DFT results

| compound | symmetry | case | theory | computed bandgap energy [eV] |
|---|---|---|---|---|
| Y2IrNiAl | Imm2 | (100) surface plane, d_slab = 4.1 Å | PBEsol+DMFT | 0.00 |
| Ba2MgAs2 | Cmc21 | (100) surface, 4.5 Å film | SCAN+rVV10 | 1.22 |